Calculated properties

At the r²SCAN-D4/SMD//B3LYP-D4 level, the aqueous-phase hydrolysis of the Si-Ge linkage by H$_{3}$O⁺ in the Si(GeH$_{3}$)$_{3}$-GeH$_{3}$ cluster representing SiGe (1 M etchant, +3 explicit H2O, direct reaction, no adduct formed) (remark: this method missed its lab check; probably too high, as the hydronium must stay beside the bond) shows a Gibbs free energy of association of the separated reactants into the reactant complex at 25 °C of 31.6 kJ/mol, a ΔG(TS) vs. isolated reactants at 25 °C (Si–O formation, Si–Ge scission, 2 H transfers) of 189.8 kJ/mol and a ΔG$_{PC}$ relative to isolated reactants (T = 25 °C) of 14.4 kJ/mol.
At the ωB97M-V/SMD//B3LYP-D4 level, the aqueous cleavage of the Si-N bond of Si(NHSiH$_{3}$)$_{2}$(OH)-NHSiH$_{3}$ (a cluster model of silicon nitride) by H$_{2}$O$_{2}$ with its O-O bond intact (1 M etchant, 3 more waters treated explicitly, associative channel) (remark: this method missed its lab check) shows a Gibbs free energy of association of the separated reactants into the reactant complex at 25 °C of 23.1 kJ/mol, a relative Gibbs energy of TS1 (Si-O formation, 25 °C, separated reactants taken as zero) of 95.2 kJ/mol, a ΔG$_{IM}$ relative to the sum of the isolated reactants (adduct intermediate, T = 25 °C) of 40.4 kJ/mol, a relative free energy of TS2 at 25 °C (Si-N cleavage, separated reactants taken as zero) of 40.6 kJ/mol and a ΔG$_{PC}$ relative to isolated reactants (T = 25 °C) of 5.1 kJ/mol.